| Crystal | Symmetry | Case | Theory | Remark | Result |
|---|---|---|---|---|---|
| gaseous RuEt(CO)2 | - | name: dicarbonyl(ethyl)ruthenium | ωB97X-D3(BJ) | - | Hirshfeld spin population per carbonyl ligand (minimum value) -0.01; Hirshfeld spin pop. per CO ligand (max) 0.01 |
| the gas-phase ion-pair formation e⁻ + C2F5CN → CF2CF2CN⁺ + F⁻ + e⁻ | - | parent molecule: pentafluoropropionitrile | CCSD(T)//ωB97X-D3(BJ) | not checked against measurements | thermochemical reaction threshold ΔE(0 K) 11.42 eV |
| Si0.5Ge0.5(100)-(2×1), with one F on each dimer atom | - | etch step H(g) → H (on its neighbour Si), with the surface's Ge-Si parted (the first reaction of H• near the Ge-Si back bond of (*Si)2GeF2; once the site has reacted with 1 F2), at a site where one Si atom starts bonded to Si at 2.35, Ge at 2.39, Ge at 2.39, Ge at 2.40 Å, 1.22 nm² cell | RPBE//r2SCAN+rVV10 | not checked against measurements; its electronic state is in doubt; one random arrangement of the alloy | E(product) − E(separated reactants) -0.95 eV |
| gas-phase reaction B(CH2SiMe3)Cl2 → BCl2 + CH2SiMe3 | - | - | a collision-limit estimate on CCSD(T)//PBE0-D3(BJ) | not checked against measurements | log10 of an upper bound on the high-pressure rate constant in s⁻¹ at 200 °C -29.2; log10 of an upper bound on the high-pressure rate constant in s⁻¹ at 300 °C -20.5; log10 of an upper bound on the high-pressure rate constant in s⁻¹ at 400 °C -14.4 |
| gallium (Ga) | Cmcm, #63 | averaged over orientations, single crystal with fully diffuse surfaces | r2SCAN + a Boltzmann size-effect model | the lattice has imaginary phonons at 295 K in one or more functionals | 295 K resistivity of a 5 nm-thick film 17.7 μΩ·cm; 295 K resistivity of a 10 nm-thick film 13.9 μΩ·cm; 295 K resistivity of a 20 nm-thick film 11.8 μΩ·cm; 295 K resistivity of a 50 nm-thick film 10.7 μΩ·cm |
| unimolecular gas-phase decomposition of AlH(NiPr2) to AlH + NiPr2 | - | - | r2SCAN-D4//ωB97X-D3(BJ) | not checked against measurements | energy required to break the bond at T = 0 K 2.55 eV |
| Cl_O in amorphous In-Ga-Zn-O (In:Ga:Zn = 10:1:1) | - | at an O site originally bonded to In at 2.01 Å, In at 2.12 Å, In at 2.14 Å | HSE06 (relaxed in HSE06) | a learned potential made the glass; not checked against measurements; one site in one model | (+1/-1) CTL below the CBM -0.76 eV |
| F-covered bixbyite In2O3(111) with 3.4 F atoms per nm² | - | reaction In(acac)2* + F* + Hacac(g) → In(acac)3* + HF(g) at a top In atom (originally bonded to 3 O and 3 F), 1.78 nm² cell | r2SCAN+rVV10 | not checked against measurements; a state may be metastable | reaction energy of the ligand's uptake 0.58 eV |
| gas-phase reaction BHF2 → BF2 + H | - | - | ωB97M(2)//PBE0-D3(BJ) | not checked against measurements | heat of reaction, ΔH, at 298 K 454.3 kJ mol⁻¹ |
| β-silicon nitride | - | Si_N center, on the N site with 3 Si neighbours at a mean 1.73 Å, net spin 1 μB at charge 0 and 0 μB at charge -1, in a metastable form at charge -1 | r²SCAN | one charge is never the lowest (negative U); such barriers missed their lab check, and real ones can be far lower | classical thermal barrier for electron capture from the 1D configuration-coordinate model, starting charge state 0 0.18 eV; nonradiative electron capture barrier in the Marcus approximation, charge state 0 before capture 0.17 eV |
| w-AlN:Ga with Ga at 83.3% of cation sites | - | stress-free, one quasi-random Ga40Al8N48 cell | HSE | this method missed its lab check | computed E_gap (counting any defect levels) 3.60 eV |
| amorphous InGaZnO4 (cooled at 3 K/ps) | - | Zn atom (bonded to 5 O; 2.37 Å from the defect) at interstitial H (charge +1; as a hydroxyl; nearest metals Zn at 2.4 Å, Zn at 2.4 Å, In at 2.5 Å, Ga at 2.6 Å and Ga at 2.9 Å) | r²SCAN | such values missed their lab check; a learned potential made the glass; includes a lasting rearrangement of the glass | ⁶⁷Zn NMR quadrupolar coupling parameter C_Q -19.1 MHz; EFG asymmetry parameter η 0.63 |
| bare (110) face of tungsten | - | reaction HfCp2Cl2 → C10H9Cl2Hf* + H* (by C-H scission; HfCp2Cl2 = dichlorobis(cyclopentadienyl)hafnium) at a full inhibitor layer of (dimethylamino)trimethylsilane (bound by SiMe3(NMe2) → SiC5H14N* + ½ H2; 2.0 per nm²), 1.48 nm² cell | rev-vdW-DF2//r2SCAN+rVV10 | not checked against measurements; the inhibitors move aside, over an unknown barrier | adsorbed-product state energy with respect to the isolated reactants -0.91 eV |
| aqueous [AuBr(H2O)3]²⁺ | - | square planar, singlet | B3LYP-D4/C-PCM with no outer waters | - | length of the O–H bond to the most positive H atom 0.982 Å; zero-point energy correction 208.6 kJ mol⁻¹; CN of Au 4 |
| (11-20)-plane 180° domain wall of wz-Ga0.817Sc0.183N | - | the armchair inversion boundary, one random arrangement of 240 sites | r2SCAN+rVV10 | - | mean bond distance around Ga atoms in the domain interior 1.954 Å; mean bond distance around Sc atoms in the domain interior 2.067 Å; ⟨d(Ga)⟩ at the DW 1.950 Å; ⟨d(Sc)⟩ at the DW 2.060 Å |
| an isolated pair of neutral O atoms | - | lowest electronic state found, head-on collision, by centre-of-mass energy | scalar-relativistic CCSD(T) | not checked against measurements; less sure, as one determinant describes the pair poorly | closest-approach distance at 100 eV 0.569 Å; closest-approach distance at 300 eV 0.4153 Å |